hydroxylated monoclinic HfO2(-111), with 2.3 terminal OH and 2.3 bridging OH per nm², surface Hf atom (bonded to 6 O, and to S of the adsorbate; 1.8 Å below the adsorbate-free surface's top heavy atom) beside intact adsorbed MeSH, coverage 0.76 per nm² by r2SCAN+rVV10 -> smallest bond length d(Hf–O) 2.05 Å, maximum Hf–O bond length 2.24 Å, Hf(surface)-S(adsorbate) bond distance 2.80 Å